At the GGA-PBEsol level, monoclinic H$_{4}$CuO$_{2}$Cl$_{2}$ (C2/m, #12) (remark: not the ground state) shows a ⟨d⟩ from the Cu site to its 2 NNs of 1.908 Å. According to GGA-PBEsol, monoclinic CuNbO$_{2}$S (Cc, #9) has a ⟨d⟩ from the Cu site to its 2 NNs of 2.069 Å. According to GGA-PBE, CuCrWS4 (P2/m) has a ⟨d⟩ from the Cu site to its 2 NNs of 2.153 Å.